Calculated properties

According to HSE06, the (010) face of Y₂Hf₂N₃ in C2/m, #12 (thickness t = 6.7 Å) has a calculated bandgap of 0.0 eV.
At the CAM-B3LYP level, Ge₄RuP₄ in P1, #1 shows a calculated largest energy gap near the Fermi level of 4.604 eV and a calculated gap between the highest occupied and lowest unoccupied levels of 4.604 eV.
At the TM level, the (112̄0) face of InGa₂AlO₆ in R3̄, #148 (thickness t = 5.2 Å) shows a VBM depth below vacuum of 7.1 eV.
At the optPBE-vdW level, the (311) face of fluorite-type NiSi₂ (thickness t = 9.8 Å) shows a calculated bandgap of 0.0 eV.
At the PET-MAD-S 1.6+D3(BJ) (machine-learned potential) level, CdZnGe₂As₄ in I4̄, #82 shows a formation energy per atom of -0.2 eV atom⁻¹.
According to LDA, a neutral vacant nitrogen site (site 3 of 3) in Ti₈N₄O in P4̄m2, #115 (cell size N_atoms = 26) has a density of states within about 0.4 eV of the Fermi energy of 0.654 states/eV per atom.
According to r²SCAN, the (110) face of NbRh₂Al in P4/mmm, #123 (thickness t = 8.1 Å) has a work function Φ of 4.6 eV.
At the PET-OMat-S (machine-learned potential) level, the (100) face of Mn₂Fe₅Co in I4mm, #107 (thickness t = 7.9 Å) shows a surface energy per unit area of 2.5 J m-2.
According to PET-MAD-S 1.6 (machine-learned potential), the (11-20) surface of Mg4SeTe3 in R3m (8.9 Å film) has a surface energy per unit area of 0.4 J m-2.
At the r2SCAN+D3(BJ) level, SrPtPoO6 in P312 shows a CBM effective mass of 1.02 m_e.
At the GGA-PBEsol level, an ultrathin sheet of PbB₂O₃F₂ in P31m, #157 (1-layer) (remark: doubtful) shows a VBM depth below vacuum of 10.8 eV.
According to PET-OMat-S (machine-learned potential), the (110) face of C54 TiSi₂ in Fddd, #70 (thickness t = 8.2 Å) has a surface energy per unit area of 2.2 J m-2.
According to GGA-PBEsol, Al₄PAs₃ in Amm2, #38 has a calculated largest energy gap near the Fermi level of 1.182 eV and a calculated gap between the highest occupied and lowest unoccupied levels of 1.182 eV.
At the HSE06+D3(BJ) level, a platinum dopant on a tantalum site (site 3 of 3) in 4Ha-TaSe₂ (25% Pt substitution) shows a density of states within about 0.4 eV of the Fermi energy of 0.452 states/eV per atom.
At the rVV10 level, an antimony dopant on a sulfur site (site 5 of 7) in HfSn₃S₇Se in Cm, #8 (1/14 substitution) (remark: doubtful: it relaxed to a cell whose proportions differ from the given one's by over 8%) shows a substitutional energy of 1.2 eV.
At the r²SCAN level, a copper dopant on a gold site in Ti₆PtAu in Pm3̄, #200 (1/4 substitution) shows a substitutional energy of 1.4 eV.